DFT results

Crystal; Symmetry; System; Method; Remark; Result
monoclinic HfO2; P21/c; Al on Hf's site next to Nb on Hf's site, charge -1, spin 1/2, about C1 symmetry; DD-PBE0 on HSE06 geometries; -; "net spin on all the Al atoms 0.00 electrons; net spin on all the Hf atoms 0.04 electrons; net spin on all the Nb atoms 0.75 electrons; net spin on all the O atoms 0.20 electrons"
α-Al2O3; R-3c; Ca on Al's site next to interstitial H, charge -1, spin 1/2, about C1 symmetry; PBEsol on HSE06 geometries; this charge is never the stable one; "net spin on all the Al atoms 0.03 electrons; net spin on all the Ca atoms 0.00 electrons; net spin on all the H atoms 0.61 electrons; net spin on all the O atoms 0.36 electrons"
AlN; -; nearest-neighbor Sc_{Al}–B_{Al} pair, q = -1, S = 1/2, approximately C1 symmetry; PBEsol on HSE06 geometries; -; "net spin on all the Al atoms 0.38 electrons; net spin on all the B atoms 0.02 electrons; net spin on all the N atoms 0.33 electrons; net spin on all the Sc atoms 0.27 electrons"